Simulation summary

1. Al4 As4 In1 P1 (R3m): LDA+SOC theoretical E_g (direct) 0.827 eV
2. BaSr2CaSe4 (Cmmm), -0.75% biaxial strain in the (010) plane: HSE06 hybrid DFT theoretical E_g (direct) 2.889 eV
3. PbSiO3 (Pm-3m), -3% biaxial strain in the (001) plane: BLYP theoretical E_g (direct) 2.767 eV
4. Ca6 S8 Sn1 (Fm3̄m): HSE06 hybrid DFT theoretical E_g (direct) 2.168 eV
5. NaNCO (Cmcm): evGW0@PBEsol theoretical E_g (direct) 8.553 eV
6. S5 V2 (P2₁/m), (001) plane strained biaxially by +1%, remaining dimensions unchanged: rVV10 (remark: doubtful: the gap is so narrow that the bands may be crossed or inverted) theoretical E_g (direct) 0.095 eV
7. Ga1 N4 Sc2 Y1 (Cmmm), biaxial ε_∥ = -0.8%, (001) plane: r2SCANh theoretical E_g (direct) 1.482 eV
8. BaSeI (Immm): PBE0 theoretical E_g (direct) 3.788 eV